Calculated properties

Compound, Space group, Case, Functional, Result
zircon-type scandium vanadate, "I4_1/amd, tetragonal", -, r2SCAN, largest principal value of the r2SCAN BTE lattice thermal conductivity tensor at 300 K 3.98 W m⁻¹ K⁻¹
tetragonal Cd4TeSeS2, "I-4, tetragonal", temperature: 300, Boltzmann equation in r2SCAN+rVV10, "average lattice thermal conductivity at 300 K (r2SCAN+rVV10) 4.07 W m⁻¹ K⁻¹; lattice thermal conductivity along the least conductive direction at 300 K (BTE, r2SCAN) 3.97 W m⁻¹ K⁻¹; anisotropy factor κ_lat(max)/κ_lat(min) at T = 300 K from the BTE with the r2SCAN meta-GGA 1.04; mean fractional phonon linewidth at T = 300 K from r²SCAN Boltzmann transport calculations 2.11 %; r2SCAN BTE coherent share of κ_lat at 300 K 2.14 %"